Computed values

r²SCAN predicts that rutile-type calcium dibromide(001) (6.6-Å-thick slab) has a mean NN distance of 2.799 Å, a vertical distance between the film's topmost and bottommost nuclei of 4.399 Å and a shortest nearest-neighbor distance of 2.791 Å.